Computed values

formula, system, theory, remark, minimum H(molecule)–Hf(surface) distance [angstrom], net Bader charge on the adsorbed molecule [e]
non-crystalline HfO₂ with 6.7 surface OH groups per square nanometer, "butylsilane adsorbed, 1.19 nm² cell", r2SCAN+rVV10, one patch of a glass that a learned potential made, 2.43, 0.00